{"compound": "BiNaSiO5", "space_group": "No. 33", "method": "DFT (r2SCAN)", "shear elastic modulus [GPa]": 42, "elastic modulus (E) [GPa]": 98}
{"compound": "Hf2N2Te", "space_group": "No. 164", "method": "DFT (PBEsol)", "shear elastic modulus [GPa]": 77, "elastic modulus (E) [GPa]": 197}
{"compound": "SiSbAs", "space_group": "No. 55", "method": "DFT (r2SCAN)", "shear elastic modulus [GPa]": 14, "elastic modulus (E) [GPa]": 32}
{"compound": "hafnium tin nitride (Hf4Sn2N3)", "space_group": "No. 166", "method": "DFT (r2SCAN)", "shear elastic modulus [GPa]": 53, "elastic modulus (E) [GPa]": 142}